Calculated properties

crystal; space group; system; functional; remark; result
Si–Si bond scission by aqueous HF₂⁻ in SiF₃-Si(SiH₃)(GeH₃)₂ (SiGe cluster model); -; 3 additional explicit water molecules, 1 M etchant, associative mechanism; ωB97M-V/C-PCM//B3LYP-D4; "this method missed its lab check; the change with temperature is unreliable; a lower path may exist"; per-bond log10 TST rate (rate in s⁻¹) for 1 M etchant at T = 80 °C 6.5
initially bare Si(100), with buckled dimers (p(2×2)), then modified (added Br: 5.1 per nm²); -; recoil ejection of SiBr from the surface, kick along the outward normal to the group SiBr as a whole, which has 3 Si-Si bonds to the surface and whose Si lies 2.10 Å below the highest atom, 1.18 nm² cell at 0 K; r2SCAN molecular dynamics; "this method missed its lab check on differences between elements' cohesive energies; a weaker kick already tears the group apart; the threshold for a recoil of one of its atoms alone could be quite different"; "critical recoil energy 16.7 eV; threshold recoil energy divided by the unrelaxed removal energy 2.74"
zinc-blende ZnS(110), with one H2S for each top Zn, a third of them split into SH and H; -; "band of the rock of SH2 bonded to Zn (mixed with the wag of SH2 bonded to Zn; 3 modes per cell) at the reacting site before the step S-H* + SiMe3(NMe2) → S-SiMe3* + HNMe2, 1.2 nm² cell"; GGA-PBEsol; -; mean harmonic wavenumber weighted by IR intensity 631 cm-1
beta-Si₃N₄; -; carbon substitutional on silicon (CSi), spin-polarized, total moment 1 μB at charge state +1 and 0 μB at charge state 0; r2SCAN meta-GGA; "one charge would lose its carrier to a band; from an extrapolated curve; such values missed their lab check"; relaxation energy in charge state +1, from the equilibrium geometry of charge state 0 1.05 eV
hydroxylated (101) face of α-cristobalite SiO₂ with 4.9 OH nm⁻² present as single silanols; -; band of the O-H stretch of weakly hydrogen-bonded OH bonded to Si (one mode per cell) at the reacting site before the step O-MoCl4* + H2S → O-MoCl3(SH)* + HCl (earlier: MoCl5 binds at O-H and loses Cl as HCl), 1.6 nm² per periodic cell; r2SCAN+rVV10; not checked against measurements; per-cell infrared absorption intensity for light polarized normal to the surface 20 km/mol
gaseous SiF4; -; name: silicon tetrafluoride; binary-encounter-Bethe (BEB) theory on G0W0 levels//ωB97X-D3(BJ); this method missed its lab check; maximum total electron ionization cross section σ_max 6.49 Å²
the gas-phase ligand exchange SnCl2 + Ga(CH3)3 → Sn(CH3)Cl + Ga(CH3)2Cl; -; -; ωB97X-D3(BJ); -; "r_Sn–C (new bond in product 1) 2.16 angstrom; Sn-C Mayer BO (bond formed, product 1) 1.05; net atomic charge of Sn in the first product by Hirshfeld partitioning 0.42 e; Ga-Cl distance (new bond, second product) 2.17 angstrom; MBO of the newly formed Ga–Cl bond in product 2 1.04; Hirshfeld charge of the gallium atom in the second product 0.53 e"
(001)-oriented monoclinic HfO₂ on amorphous SiO₂; -; "Hf atom (bonded to 6 O at 1.92 to 2.22 Å; 4.0 Å from the defect's centre; 1.7 Å into the monoclinic HfO2 from the interface) at interstitial H (charge +1; 0.5 Å into the amorphous SiO2 from the interface) in a stack"; HSE06 ΔSCF; "atoms' shifts narrowly missed their lab check; one small model of the interface; the frozen core made Hf's shifts 21% too large in test molecules"; Hf 4f core-level shift relative to the mean binding energy inside the defect-free monoclinic HfO₂ -0.02 eV
CH₃CH₂CHC* → CH₃CHCHC* + H* on Al/Cu-terminated η2-CuAl(001) (axes b < c < a); -; -; r2SCAN+rVV10//rev-vdW-DF2; the same calculation in rev-vdW-DF2 missed its lab check; activation barrier relative to the adsorbed reactant 1.24 eV
ligand-exchange pathway from TaBr₅ + GeH₄ to TaHBr₄ + GeH₃Br in the gas phase; -; -; ωB97X-D3(BJ); -; "molar activation entropy from infinitely separated reactants along the singlet reaction path at 1 bar and 298 K -141.0 J/(mol K); zero-point energy correction to the activation enthalpy from separated reactants (singlet pathway) 5.8 kJ/mol"
MFM capacitor at V = 0 (film: Pca21 Hf₀.₅Zr₀.₅O₂ (001), both electrodes: Ag (111)); -; single-domain ordered-alloy film of 8 cation layers, abrupt interfaces, fcc-Ag coherently strained to the film, cubic fluorite as the polarization reference; PBEsol on r2SCAN+rVV10 geometries; not checked against measurements; out-of-plane electric field in the film (negative when opposite to the polarization) 2.9 MV/cm
amorphous gallium zinc oxide with an atomic Ga:Zn ratio of 5:1; -; "Ga atom (bonded to 5 O; to 6 O without the defect; 3.38 Å from the defect) at an O vacancy holding one H (charge +1; as H on metal; the missing O was bonded to 3 Ga; nearest metals Ga at 1.7 Å, Ga at 1.8 Å, Ga at 2.6 Å, Ga at 3.3 Å and Ga at 3.4 Å)"; r2SCAN meta-GGA; "such values missed their lab check; a learned potential made the glass; includes a lasting rearrangement of the glass"; "⁷¹Ga quadrupolar coupling constant C_Q 24.2 MHz; electric field gradient asymmetry parameter 0.74"
Si₀.₅Ge₀.₅(100)(2×1) with two H per dimer (one on each atom); -; etch step (*Ge)2(*SiH)Ge• + NF3(g) → (*Ge)2(*SiH)GeF + NF2(g) (the dangling bond taking F from NF3), A_cell = 1.22 nm²; rev-vdW-DF2//r2SCAN+rVV10; "not checked against measurements; one random arrangement of the alloy"; "binding energy of the reactant to the surface (negative if bound) -0.15 eV; E_rxn (non-interacting products minus non-interacting reactants) -2.08 eV; reaction energy ΔEr (free reactants to adsorbed products, desorption excluded) -2.23 eV; desorption energy E_des of the volatile product 0.16 eV"
amorphous indium zinc oxide with an atomic In:Zn ratio of 1:2; -; "O atom (bonded to 2 In and 2 Zn; 3.48 Å from the defect) at an O vacancy (charge +2; the missing O was bonded to 2 In and 2 Zn; nearest metals In at 2.2 Å, Zn at 2.2 Å, In at 2.3 Å, Zn at 2.8 Å and Zn at 3.4 Å)"; HSE06 on r2SCAN geometries; "such values missed their lab check; a learned potential made the glass"; ¹⁷O QCC (C_Q) 1.78 MHz
regular In-O bond near the interface of Al2O3 on In-terminated InP(001); -; 0.5 Å into the amorphous Al2O3 from interface 1, the upper cation-terminated (001) face of InP against Al2O3, total charge 0, reaction: In-O + H2 → In-H + H-O; HISS; "one path at one site in one model; the bonds that change differ from those named; may include a change elsewhere in the stack; not checked against measurements"; Ea,fwd 0.36 eV
reaction Ru(acac)2(CO)2(g) + Al(CH3)3(g) → RuAl(s) + 9/4 CHCCCH(g) + 6 CO(g) + 37/4 H2(g); -; acac: acetylacetonate; CCSD(T) with measured sublimation enthalpies and rev-vdW-DF2's formation energy of the solid; -; heat of reaction at 298 K (ΔH) 14.48 eV
monoclinic HfO₂; -; niobium-scandium pair (NbHf–ScHf), charge +1, spin 1/2, about C1 symmetry, nucleus: Sc with 7 O at 2.12 to 2.28 Å, part of the defect, 2.19 Å from the atom with the most spin; r2SCAN on HSE06 geometries; not checked against measurements; scandium-45 quadrupole coupling constant (QCC) 13.3 MHz
bare Mo(110); -; "C atom (in C5H5; bonded to H and 2 C, and to 2 Mo of the surface; one of 4 alike) of the adsorbed product of the step CoCp2 → Co(C5H5)* + C5H5*, coverage 0.89 per nm²"; r2SCAN+rVV10; the product may have lower forms; "d(C–H) 1.08 angstrom; shortest C–C bond length 1.48 angstrom; longest C–C bond 1.49 angstrom; shortest C–Mo bond length to the surface 2.34 angstrom; maximum bond length r_max(C–Mo_surf) 2.52 angstrom; height above the topmost non-hydrogen atom of the adsorbate-free surface 2.0 angstrom"
amorphous oxide with a metal composition of In:Ga:Zn = 10:1:1; -; "O atom (of a hydroxyl; neighbours In at 2.14 Å (which has 5 O), In at 2.17 Å (6 O); H at 0.966 Å; 0.97 Å from the defect) at interstitial H (charge +1; as a hydroxyl; nearest metals In at 2.8 Å, Zn at 2.8 Å, In at 2.9 Å, Ga at 3.4 Å and In at 3.7 Å), 1 eV broadening applied, energy calibrant: measured ZnO peak"; r2SCAN with a full core hole; "not checked against measurements; a learned potential made the glass; includes a lasting rearrangement of the glass"; "absolute height of the 1st of 4 peaks in the oxygen K-edge absorption spectrum 1.07 Mb; σ_abs at O K-edge peak 2 of 4 1.12 Mb; O K-edge XANES intensity at the top of peak 3 of 4 (as a cross section) 0.75 Mb; O K-edge XAS peak cross-section (peak 4 of 4) 0.37 Mb"
hydroxylated wurtzite ZnO(0001) surface with 5.6 OH per nm² in bridge sites; -; "surface Zn atom (bonded to 3 O, and to S of the adsorbate; 1.2 Å below the adsorbate-free surface's top heavy atom) beside the adsorbed product of the step OH* + H2S → SH* + H2O, at a coverage of 0.92/nm²"; HSE06 ΔSCF on r2SCAN+rVV10 geometries; "its lab check passed, but had no case like this; the slab has an unscreened polarization field; the slab's own field lowers the top's lines by roughly 0.2 eV against the substrate's; the product may have lower forms"; Zn 2p3/2 core-level shift with respect to the substrate line -0.13 eV
amorphous gallium zinc oxide with an atomic Ga:Zn ratio of 1:5; -; "O atom (bonded to 1 Ga and 3 Zn; to 1 Ga and 2 Zn without the defect; 3.72 Å from the defect) at interstitial H (charge -1; as a hydroxyl; nearest metals Zn at 2.4 Å, Zn at 2.5 Å, Zn at 2.6 Å, Zn at 2.6 Å and Zn at 2.8 Å)"; r2SCAN meta-GGA; "such values missed their lab check; a learned potential made the glass; it may ionize in a larger cell; metals trap two of the electrons, and in HSE06 such forms are almost never as stable as charge +1; includes a lasting rearrangement of the glass"; "¹⁷O QCC (C_Q) 2.92 MHz; electric field gradient asymmetry parameter 0.62"
gaseous IrH(Me-amd)I(CO)2; -; Me-amd: N,N'-dimethylacetamidinate; ωB97X-D3(BJ); -; dipole moment 4.57 D
Pt; Fm-3m; step along [011] on the (100) surface, unreconstructed, one layer high, from the vicinal (5 -1 1) surface with terraces 6.9 Å wide; GGA-PBEsol; "the same calculation in r2SCAN+rVV10 missed its lab check; not converged with the slab's thickness or the k-mesh"; "E_step per period along the step 54 meV; step energy per unit length 19.5 meV/Å"
amorphous oxide with a metal composition of In:Ga:Zn = 2:1:2; -; "O atom (bonded to 2 In and 1 Zn; 2.99 Å from the defect) at an O vacancy holding two H (charge 0; as two H on metals; the missing O was bonded to 1 In, 1 Ga and 1 Zn; nearest metals Ga at 1.7 Å, Zn at 2.1 Å, In at 2.2 Å, Zn at 3.4 Å and Ga at 3.5 Å)"; HSE06 on r2SCAN geometries; "such values missed their lab check; a learned potential made the glass"; ¹⁷O QCC (C_Q) 5.93 MHz
a-InGaZnO₄ (cooling rate 3 K/ps); -; "O atom (bonded to 1 In, 1 Ga and 1 Zn; 2.68 Å from the defect) at interstitial H (charge +1; as a hydroxyl; nearest metals Ga at 2.2 Å, Zn at 2.4 Å, Zn at 2.4 Å, Zn at 2.5 Å and In at 2.7 Å)"; LAK on r2SCAN geometries; "such values missed their lab check; a learned potential made the glass"; ¹⁷O QCC (C_Q) 4.30 MHz
bare m-ZrO₂(-111) surface; -; F atom (bonded to C, and to Zr of the surface) of intact adsorbed CF4, at a coverage of 0.75/nm²; r2SCAN ΔSCF on r2SCAN+rVV10 geometries; not checked against measurements; "F 1s BE shift (reference: F attached to C in CF₄ vapor) -0.61 eV; initial-state contribution to the F 1s core-level shift relative to F bonded to C in gas-phase CF₄ 1.01 eV; final-state component ΔE_final of the F 1s shift from F bonded to C in CF₄ gas -1.62 eV"
clean β-Ga₂O₃(010) surface; -; "band of the antisymmetric deformation of CH3 bonded to Si (mixed with the umbrella of CH3 bonded to N; 6 modes per cell) at the reacting site after the step SiMe3(NMe2) → SiMe3* + NMe2*, 1.4 nm² per periodic cell"; GGA-PBEsol; "such values missed their lab check in r2SCAN+rVV10; the product may have lower forms"; mean harmonic wavenumber weighted by IR intensity 1386 cm-1
InP (F-43m) with Sb replacing 3.12% of the P atoms (6.1×10²⁰ cm⁻³); -; regular array of uncharged dopant atoms, r2SCAN+rVV10-optimized cell of the undoped host, spin-orbit effects omitted; r2SCAN meta-GGA; not checked against measurements; number of free carriers each dopant contributes to the host bands 0.00
amorphous oxide with a metal composition of In:Ga:Zn = 5:1:6; -; O atom (neighbours Zn at 1.93 Å (which has 4 O), Zn at 1.94 Å (4 O), Ga at 2.02 Å (5 O), In at 2.25 Å (6 O)), defect-free, melt-quenched sample 6, broadened by 1 eV, energy scale aligned to the experimental peak of ZnO; r2SCAN with a full core hole; "not checked against measurements; a learned potential made the glass"; "absolute height of the 1st of 2 peaks in the oxygen K-edge absorption spectrum 0.98 Mb; σ_abs at O K-edge peak 2 of 2 0.91 Mb"
zinc-blende GaAs; F-43m; Si on As's site next to a vacancy of As, charge +1, spin 1/2, about Cs symmetry, nucleus: As with 4 Ga at 2.45 to 2.48 Å, 2.46 Å from the atom with the most spin, mean of 2 alike; HSE06 hybrid DFT; "this charge is never the stable one; the isotropic part lacks core polarization; in a test radical the isotropic part was over 25% off the all-electron value"; "isotropic hyperfine coupling to arsenic-75 28.9 MHz; ⁷⁵As anisotropic hyperfine constant b (A∥ = a + 2b) 13.0 MHz"
palladium at the (10-11)[1-210] symmetric tilt grain boundary in hcp ruthenium; -; one solute per 0.66 nm² of boundary area; r2SCAN meta-GGA; not checked against measurements; surface segregation energy from a substitutional site in bulk Ru, solute left at its as-cleaved site (negative if bound) -0.97 eV
nitrogen adatom layer on the aluminum-terminated Ni₂Al₃(10-11) surface; -; slab cell with a surface area of 1.21 nm²; RPBE//rev-vdW-DF2; "not checked against measurements; the surface itself rearranges"; average formation energy per adsorbate with respect to N₂ gas, 10.8 adsorbates/nm² -0.96 eV